Calculated properties

Calculations on MgTiNiRh (F-43m) with r2SCAN (remark: metallic, and in good metals electrons carry most of the heat) yield a longitudinal sound velocity vL of 5.20 km s⁻¹, a transverse speed of sound of 1.92 km s⁻¹, an average speed of sound of 2.18 km s⁻¹, a Debye temperature θD of 269 K and a minimum lattice thermal conductivity κ_min of 0.87 W/m·K.

With r2SCAN, we obtain for tetragonal TiCo₂Al₅ (No. 139) (remark: metallic, and in good metals electrons carry most of the heat) a longitudinal sound velocity vL of 7.77 km s⁻¹, a transverse speed of sound of 4.72 km s⁻¹, an average speed of sound of 5.22 km s⁻¹, a Debye temperature θD of 652 K and a minimum lattice thermal conductivity κ_min of 1.7 W/m·K.

With r2SCAN, we obtain for Ru2CuZn9 (P4/mmm) (remark: metallic, and in good metals electrons carry most of the heat) a longitudinal sound velocity vL of 4.86 km s⁻¹, a transverse speed of sound of 2.46 km s⁻¹, an average speed of sound of 2.76 km s⁻¹, a Debye temperature θD of 346 K and a minimum lattice thermal conductivity κ_min of 0.97 W/m·K.